neptunium (Pnma, orthorhombic), (001) surface, 5.9 Å film by PBEsol -> DOS near E_F (about ±0.2 eV) 2.759 states/eV per atom
LaScAl2 (P4/mmm, tetragonal), (110) surface, 5.0 Å film by HSE06 -> DOS near E_F (about ±0.2 eV) 0.600 states/eV per atom
La2NiGa10 (I4/mmm, tetragonal), (101) surface, 12.7 Å film by r2SCAN -> DOS near E_F (about ±0.2 eV) 0.287 states/eV per atom
V2WCr3 (Cmmm, orthorhombic) by PBEsol -> DOS near E_F (about ±0.2 eV) 0.590 states/eV per atom, shear modulus (VRH average) 103.7 GPa, Hill Young's modulus E_H 274.7 GPa, VRH Poisson's ratio 0.324, isotropic aggregate V_P 6.378 km s⁻¹, speed of sound (shear waves, polycrystal) 3.254 km s⁻¹
Ir2CoAl4 (R-3m, rhombohedral), (0001) surface, 19.9 Å film by HSE06 -> DOS near E_F (about ±0.2 eV) 0.421 states/eV per atom
Fe4Ni, film, in (10-11) orientation,, about 8 Å thick ({733} on the underlying cubic axes), with Mn for the outermost Fe by GAM -> DOS near E_F (about ±0.2 eV) 0.885 states/eV per atom, spin polarisation near the Fermi level -66.36 %, maximum local spin moment 3.860 μ_B
Ta2Pd (P4/nmm, tetragonal), (100) surface, 8.2 Å film by rVV10 -> DOS near E_F (about ±0.2 eV) 1.035 states/eV per atom
Mo4Cr (I4/m, tetragonal), (110) surface, 4.9 Å film by HSE06 -> DOS near E_F (about ±0.2 eV) 0.693 states/eV per atom